{"compound": "MnP-type PdGe", "space_group": "Pnma", "system": "(010) surface, 3.6 Å film", "method": "revPBE", "vacuum work function [eV]": 4.58}
{"compound": "MoSSe", "space_group": "Cm", "system": "sheet, 1L", "method": "r2SCAN+D3(BJ)", "electron affinity χ [eV]": 4.11}
{"compound": "rock-salt BaSe", "space_group": "Fm-3m", "system": "(001) surface, 13.1 Å film", "method": "PBEsol", "calculated E_gap [eV]": 1.76, "observed": "bulk BaSe (NaCl structure, Fm-3m): band gap 3.42 eV (2 K, indirect, X-Gamma)"}
{"compound": "CrNbSe3S", "system": "sheet", "method": "PBEsol", "remark": "doubtful", "vacuum work function [eV]": 5.23}